First-principles data

NbWSe₄ (space group P-6m2) by rev-vdW-DF2 => density 7.679 g/cm³, mean distance to the nearest neighbour 2.569 Å, lattice constant a 3.375 Å, lattice constant c 12.99 Å, mean distance from the Se site to its 3 nearest neighbours 2.569 Å
CeAl₄ (space group I4/mmm) by PET-OMat-S (machine-learned potential) (remark: without LO-TO splitting) => highest zone-center phonon frequency 388 cm-1
cristobalite-type boron orthophosphate (space group I-4), +1.6% equibiaxial strain in (001), other strain components zero by GGA-PBEsol => static dielectric constant 4.9
PbSb2Te4 (space group I-4m2), at 3 GPa by PET-MAD-S 1.6 (machine-learned potential) => volume 32.6 Å³/atom